An O atom (of a hydroxyl; neighbours In at 2.21 Å (which has 6 O), In at 2.22 Å (6 O), Ga at 2.23 Å (5 O); H at 0.965 Å; 0.96 Å from the defect) at interstitial H (charge +1; as a hydroxyl; nearest metals Ga at 2.6 Å, In at 2.7 Å, In at 2.7 Å, Ga at 3.0 Å and Zn at 3.4 Å) in amorphous InGaZnO4 was studied in LAK with a full core hole on r2SCAN geometries (remark: such values missed their lab check; a learned potential made the glass; includes a lasting rearrangement of the glass), where its O K-edge onset energy relative to that of the same atom in the defect-free cell equals 1.73 eV and its O K-edge XAS centroid shift vs. the same atom in the defect-free structure equals 0.84 eV. Within r2SCAN with a full core hole, an O atom (neighbours Ga at 1.89 Å (which has 5 O), Ga at 1.90 Å (4 O), Zn at 2.02 Å (4 O), Zn at 2.09 Å (4 O); 3.89 Å from the defect) at an O vacancy (charge +2; the missing O was bonded to 2 Ga and 2 Zn; nearest metals Ga at 2.1 Å, Ga at 2.3 Å, Zn at 2.4 Å, Zn at 2.7 Å and Ga at 3.6 Å) in amorphous Ga-Zn mixed oxide with a molar Ga-to-Zn ratio of 2:1 (remark: such values missed their lab check; a learned potential made the glass) is found to have an O K-edge onset energy relative to that of the same atom in the defect-free cell of 0.67 eV and an O K-edge XAS centroid shift vs. the same atom in the defect-free structure of 0.12 eV. An O atom (neighbours In at 2.11 Å (which has 5 O), In at 2.12 Å (6 O), In at 2.29 Å (5 O), In at 2.57 Å (6 O); 2.57 Å from the defect) at an O vacancy (charge 0; the missing O was bonded to 3 In; nearest metals In at 1.6 Å, In at 1.9 Å, In at 2.3 Å, In at 3.3 Å and In at 3.5 Å) in amorphous In-Ga mixed oxide with a molar In-to-Ga ratio of 2:1 was studied in r2SCAN with a full core hole (remark: such values missed their lab check; a learned potential made the glass), where its O K-edge onset energy relative to that of the same atom in the defect-free cell equals -0.32 eV and its O K-edge XAS centroid shift vs. the same atom in the defect-free structure equals -0.10 eV. Within r2SCAN with a full core hole, an O atom (of a hydroxyl; neighbours In at 2.18 Å (which has 6 O), In at 2.21 Å (6 O), In at 2.44 Å (6 O); H at 0.994 Å; 0.99 Å from the defect) at interstitial H (charge +1; as a hydroxyl; nearest metals Zn at 2.2 Å, In at 2.4 Å, In at 2.6 Å, Ga at 2.6 Å and In at 2.9 Å) in non-crystalline In–Ga–Zn oxide with [In]:[Ga]:[Zn] = 3:1:1 (remark: such values missed their lab check; a learned potential made the glass) is found to have an O K-edge onset energy relative to that of the same atom in the defect-free cell of 1.82 eV and an O K-edge XAS centroid shift vs. the same atom in the defect-free structure of 1.19 eV. An O atom (neighbours Ga at 1.95 Å (which has 4 O), Ga at 1.95 Å (4 O), In at 2.25 Å (5 O), Zn at 2.32 Å (4 O); 1.58 Å from the defect) at an O vacancy (charge +2; the missing O was bonded to 1 In, 1 Ga and 1 Zn; nearest metals Ga at 1.9 Å, Zn at 2.1 Å, In at 3.0 Å, In at 3.1 Å and In at 3.4 Å) in non-crystalline In–Ga–Zn oxide with [In]:[Ga]:[Zn] = 1:2:1 was studied in r2SCAN with half a core hole (remark: such values missed their lab check; a learned potential made the glass; the structure isn't a minimum in HSE06; includes a lasting rearrangement of the glass), where its O K-edge onset energy relative to that of the same atom in the defect-free cell equals 0.27 eV and its O K-edge XAS centroid shift vs. the same atom in the defect-free structure equals -0.45 eV. Within r2SCAN with a full core hole, an O atom (of a hydroxyl; neighbours Zn at 1.95 Å (which has 4 O), Zn at 1.99 Å (4 O), Zn at 2.04 Å (4 O); H at 1.030 Å; 1.03 Å from the defect) at interstitial H (charge +1; as a hydroxyl; nearest metals Zn at 2.4 Å, Zn at 2.6 Å, Zn at 2.6 Å, Zn at 2.6 Å and Zn at 2.7 Å) in amorphous In-Zn mixed oxide with a molar In-to-Zn ratio of 1:2 (remark: such values missed their lab check; a learned potential made the glass; the structure isn't a minimum in HSE06) is found to have an O K-edge onset energy relative to that of the same atom in the defect-free cell of 1.25 eV and an O K-edge XAS centroid shift vs. the same atom in the defect-free structure of 1.17 eV.